DFT results

| Compound | Symmetry | System | Theory | Work function Φ [eV] |
|---|---|---|---|---|
| Al3Y5C4 | P4/mbm | (100) facet, outermost layer Y, subsurface Al | r2SCAN | 2.82 |
| In3Sr5 | I4/mcm | (112) facet, outermost layer a half-occupied layer of Sr, subsurface Sr | r2SCAN | 2.49 |
| Bi5ZnK6 | Pmmn | (001) facet, outermost layer 2 Bi, subsurface K | r²SCAN+rVV10 | 2.54 |
| Rh5Sr2B4 | Fmmm | (111) facet, outermost layer Rh, subsurface Sr | r2SCAN | 3.27 |
| Sc7C5 | C2/m | (101) surface, ending in Sc over Sc and Sc | r2SCAN | 3.31 |
| Ga2Co3Mn | Cmmm | (110) facet, outermost layer a half-occupied layer of Co, subsurface Ga, Co and Mn | r2SCAN | 4.25 |
| PbSr | Cmcm | (001) facet, outermost layer PbSr, subsurface PbSr | r2SCAN | 3.33 |
| AgSmSi | P-62m | (11-21) facet, outermost layer AgSi, subsurface Sm | r2SCAN | 3.63 |
| Al8ScY3 | R3m | (01-12) facet, outermost layer 2 Y, subsurface 2 Al | r2SCAN | 3.14 |
| AlRhLi2 | F-43m | (111) facet, outermost layer Li, subsurface Al | r2SCAN | 2.73 |
| GaCo5Y5 | Cmcm | (011) facet, outermost layer Y, subsurface YCo2 | r2SCAN | 2.74 |
| four-layer hexagonal barium ruthenium trioxide | - | (0001) facet, outermost layer Ru, subsurface BaO3 | r2SCAN | 4.09 |
| MoP | P-6m2 | (10-11) surface, ending in P over Mo | r2SCAN | 4.88 |
| Laves phase Cu3Mg2Si | - | (10-11) facet, outermost layer Mg, subsurface 2 Cu | r2SCAN | 4.13 |
| Co4YB | P6/mmm | (0001) facet, outermost layer 3 Co, subsurface YB2 | r2SCAN | 4.53 |
| In2Cu2Pd2TiHf | P-4m2 | (001) facet, outermost layer a half-occupied layer of PdCu, subsurface HfIn | r2SCAN | 4.18 |
| Al9Fe3Si | P63/mmc | (10-11) facet, outermost layer 2 Al, subsurface Fe2Si | r2SCAN | 4.34 |
| Ga2CoHf6 | P-62m | (11-20) facet, outermost layer 2 Hf, subsurface CoGa2 | r2SCAN | 3.51 |
| Cr2AgTe4 | Fd-3m | (100) facet, outermost layer 2 Te, subsurface 2 Cr | r²SCAN+rVV10 | 5.36 |
| Sn10Ir4La5 | P4/mbm | (210) facet, outermost layer Sn (out of LaSn2), subsurface IrSn (out of LaIr2Sn2), LaSn, LaSn (out of LaSn2) and Sn | r2SCAN | 4.36 |
| Rh3SmC | Pm-3m | (111) facet, outermost layer a half-occupied layer of C, subsurface SmRh3 | r2SCAN | 4.26 |
| TiTa3Nb | C2/m | (510) surface, ending in TiTa3Nb over TiTa3Nb | r2SCAN | 4.61 |
| Nb4TaSe2S2 | C2/m | (20-1) facet, outermost layer NbS, subsurface Se | r2SCAN | 3.65 |
| GdRh2 | Fd-3m | (111) surface, ending in half a plane of Rh over Gd | r2SCAN | 2.95 |
| TaMnRuRh | F-43m | (100) surface, ending in half a plane of RuRh over TaMn | r2SCAN | 3.96 |
| Pt7Nd3Sb4 | C2/m | (001) facet, outermost layer Pt, subsurface Sb | r2SCAN | 4.34 |
| Pt3Ba8P | R-3m | (01-15) facet, outermost layer 2 Ba, subsurface 2 Pt | r²SCAN+rVV10 | 2.40 |
| Fe2Ca2Si2C | C2/m | (100) facet, outermost layer Ca, subsurface C | r2SCAN | 2.55 |
| Ag5Ba | P6/mmm | (10-10) facet, outermost layer a half-occupied layer of Ag, subsurface 2 Ag | r2SCAN | 4.20 |
| Al3Ag2Sr | P6/mmm | (0001) facet, outermost layer 3 Al, subsurface SrAg2 | r2SCAN | 4.65 |
| Sn4Co6B | P63/mmc | (0001) facet, outermost layer 2 Sn, subsurface 3 Co | r2SCAN | 4.59 |
| ScTi4N5 | Immm | (011) surface, ending in N over Ti, N, Ti, N, Ti, N and Ti | r2SCAN | 3.84 |